First-principles data

BaW2TeO9 (P21), K on Ba's site by r²SCAN with HSE06 band edges → emission linewidth at 300 K for electron capture by the 0 charge state 0.81 eV
(111) Ba2NiO6Re surface (Fm-3m, cubic), top layer a half-occupied layer of Ni, then BaO3 by r2SCAN → directionally averaged tensile surface stress -0.8 N/m
MoNi4 (I4/m, tetragonal) by r2SCAN → Ni–Ni nearest-neighbor distance 2.50 Å, shortest Mo–Ni bond length 2.52 Å
β-tin tetraborate, substitutional Si on the B site, site 4b at 0.12 0.67 0.45 by DD-RSH-CAM → (+/-) level relative to the valence band maximum 5.21 eV, (+/-) level's depth below the conduction band minimum 0.69 eV
aragonite calcium carbonate, substitutional Y on the Ca site, in the growth that favours it most by r²SCAN with HSE06 band edges (remark: further charges may be stable) → formation energy (E_F = E_g/2) 0.29 eV
gallium(III) sulfide (Imm2, orthorhombic), missing S atom, site 2a at 0 0 0.24, in the growth that favours it most by r²SCAN with HSE06 band edges → formation energy (E_F = E_g/2) 0.62 eV
stannite Cu2CdSnS4 (I-42m), N on S's site, in the growth that favours it most by r²SCAN with HSE06 band edges → formation energy (E_F = E_g/2) 2.87 eV
GaAlO3 (Pna21), interstitial H by DD-RSH-CAM → (+/-) level relative to the valence band maximum 6.06 eV, (+/-) level's depth below the conduction band minimum 0.95 eV